crystal & space group & functional & remark & ω_max(Γ) [1/cm] \\
\hline
In3Ga2 & I4/mmm & PBE & without LO-TO splitting & 117 \\
Cr3Fe4 & C2/m & SevenNet-0 (machine-learned potential) & without LO-TO splitting & 234 \\
SnGeSb2Te5 & Cm & PET-OMat-S (machine-learned potential) & without LO-TO splitting & 157 \\
Ga5P3As2 & R3m & PBEsol & without LO-TO splitting & 371 \\
MoSeTe & C2/m & PET-MAD-S 1.6+D3(BJ) (machine-learned potential) & without LO-TO splitting & 319 \\
Hf3ZrO8 & Immm & SevenNet-0 (machine-learned potential) & without LO-TO splitting & 734 \\
KLaTi2O6 & I-42m & MACE-MPA-0 (machine-learned potential) & without LO-TO splitting & 784 \\
ScTaS6 & Pm & LDA & without LO-TO splitting & 508 \\
Li4CdP2 & R-3m & PBE & without LO-TO splitting & 404 \\
In2PAs & I-42d & PET-OMat-S (machine-learned potential) & without LO-TO splitting & 300 \\
LaSi2NbO8 & I-4m2 & PBEsol & without LO-TO splitting & 1035 \\
HfZrTiN3 & Imm2 & PET-OMAD-S (machine-learned potential) & without LO-TO splitting & 583 \\
Ni2GeSi & P2_1/m & SevenNet-0 (machine-learned potential) & without LO-TO splitting & 338 \\
Na3Pb2 & Cmmm & PET-MAD-S 1.6 (machine-learned potential) & without LO-TO splitting & 159 \\
PdNi & C2/m & EAM (force field) & without LO-TO splitting & 253 \\
In2SeS & R3m & PBE+D3(BJ) & without LO-TO splitting & 263 \\
GeSi3C3Sn & P3m1 & PET-OMat-S (machine-learned potential) & without LO-TO splitting & 766 \\
In3PAsSb & P3m1 & MACE-MPA-0 (machine-learned potential) & without LO-TO splitting & 293 \\
Cs2HF & R-3m & PET-MAD-S 1.6 (machine-learned potential) & without LO-TO splitting & 624 \\
TiMoN & Imma & PBEsol & without LO-TO splitting & 639 \\
Al3P2As & Pmn2_1 & PBE & without LO-TO splitting & 441 \\
TiHfCN & P4/mmm & PET-MAD-S 1.6 (machine-learned potential) & without LO-TO splitting & 633 \\
W4Mo3 & I4/mmm & PET-OMAD-S (machine-learned potential) & without LO-TO splitting & 258 \\
TiW4 & Fmmm & PET-MAD-S 1.6 (machine-learned potential) & without LO-TO splitting & 216 \\